Simulation summary

## amorphous InGaZnO4 generated with a cooling rate of 3 K/ps, O atom (bonded to 1 In, 1 Ga and 1 Zn; 3.91 Å from the defect) (the lower in coupling of 2 such) at an O vacancy (charge +2; the missing O was bonded to 2 In and 1 Zn; nearest metals In at 2.2 Å, Zn at 2.5 Å, Ga at 2.9 Å, In at 3.4 Å and Zn at 3.5 Å)
HSE06 on r2SCAN geometries results
remark: such values missed their lab check; a learned potential made the glass
electric quadrupole coupling constant C_Q of the O-17 nucleus: 5.03 MHz